Q: What does r2SCAN give for intermetallic Rh5Ga4Sn in P4/mmm, #123?
A: The plasma frequency is 4.11 eV, the rms Fermi velocity is 5.34 ×10⁵ m/s, the resistivity times mean free path is 17.5 ×10⁻¹⁶ Ω m², the lowest plasma frequency is 4.06 eV, the highest plasma frequency is 4.19 eV and the resistivity times mean free path along best axis is 17.4 ×10⁻¹⁶ Ω m².

Task: estimate the r2SCAN result for sodalite-type Ca4Al6O12Te.
Answer: bulk over shear modulus 3.05, longitudinal sound speed 6.96 km/s, transverse sound speed 3.33 km/s, mean sound speed 3.74 km/s, Debye temperature 436 K and minimum lattice thermal conductivity 1.2 W/(m K)

Task: estimate the r2SCAN result for intermetallic SrPt3Ga6 in P21/m, #11.
Answer: states at Fermi level with spin-orbit coupling 0.40 per eV per atom

Q: What does r2SCAN+rVV10 shifted to the HSE06 gap give for lutetium bromide in R-3, #148?
A: The refractive index at 589 nm (across c) is 1.95 and the refractive index at 589 nm (along c) is 1.92.

Q: What does r2SCAN + spin-orbit coupling give for RbAgCl2 in Cmcm?
A: The r2SCAN gap with the coupling is 2.66 eV.

Q: What does r2SCAN+U give for V4Si4O13 in P-1, #2?
A: The elastic constant (C24) is 11.7 GPa, the elastic constant (C25) is 2.2 GPa, the elastic constant (C26) is 16.2 GPa, the elastic constant (C34) is -10.1 GPa, the elastic constant (C35) is -5.7 GPa and the elastic constant (C36) is 0.2 GPa.

Q: What does r2SCAN give for Mg6AlO8 (magnesium aluminum oxide) in Fm-3m, #225?
A: The shear modulus is 89.4 GPa, the Young's modulus is 224 GPa, the Poisson ratio is 0.25, the density is 3.43 g/cm³, the hydrostatic bulk modulus is 150 GPa and the universal anisotropy index is 0.02.

Task: estimate the r2SCAN result for intermetallic TiPd6Sn in P4/mmm, #123.
Answer: electrons per atom (filled shells, Sn 5p) 2.5 and band centre from the Fermi level (filled shells, Sn 5p) -4.45 eV

Q: What does r2SCAN give for Ca2IrPd3Sb4 (calcium iridium palladium antimonide) in P-4m2, #115?
A: The states at the Fermi level per eV per atom of its element (Ca 3d) is 0.39, the states at the Fermi level per eV per atom of its element (Ir 5d) is 1.26, the states at the Fermi level per eV per atom of its element (Pd 4d) is 0.29, the states at the Fermi level per eV per atom of its element (Sb 5s) is 0.065 and the states at the Fermi level per eV per atom of its element (Sb 5p) is 0.50.

Q: What does r2SCAN+rVV10 give for ordered SnSe0.75S0.25 in P2/c, #13?
A: The mean Bader charge (Sn) is 0.95 e, the mean Bader charge (Se) is -0.91 e and the mean Bader charge (S) is -1.04 e.

Task: estimate the r2SCAN shifted to the HSE06 gap result for RbBaPuO4 (rubidium barium plutonium oxide) in I4mm, #107.
Answer: refractive index at 589 nm (across c) 1.97 and refractive index at 589 nm (along c) 2.05

Task: estimate the r2SCAN result for BaTaSbO6 in P-31c, #163.
Answer: energy above hull 42 meV/atom, cohesive energy 5.92 eV/atom, density 6.26 g/cm³ and formation energy with spin-orbit coupling -2.631 eV/atom